Simulation summary

Crystal	Symmetry	Functional	Remark	Result
BeCN$_2$	#57	HSE06 hybrid DFT	-	computed band gap 2.6 eV
Al$_3$Ge$_2$LiNa$_6$O$_{12}$(012) surface	#1	r2SCAN meta-GGA	perhaps lowered by a distortion	surface energy 1.1 J/m²